Compound; Case; Theory; Intrinsic atomic orbital charge on Cu [e]; Mean intrinsic atomic orbital charge per ammonia ligand [e]; Mean intrinsic atomic orbital charge per water ligand [e]; Intrinsic atomic orbital charge on the most positive H [e]; Spin population on Cu
Cu(NH₃)₂(H₂O)₄³⁺ (aq); geometry: octahedral, multiplicity: 3; ωB97M-V/SMD//B3LYP-D4 with no outer waters; 1.70; 0.35; 0.15; 0.454; 1.02